Simulation summary

[hybrid DFT (HSE06)] La3AlO [Pm-3m] (remark: without LO-TO splitting): maximum zone-center phonon frequency (no LO-TO splitting) = 359 cm-1